Computed values

| Formula | Symmetry | Method | Strain at the best simple match to Ge(001) that keeps its symmetry [%] |
|---|---|---|---|
| Mn2CoAl | Fm-3m | r2SCAN | 4.1 |
| BaSrB2O5 | P4/nbm | r2SCAN | 0.3 |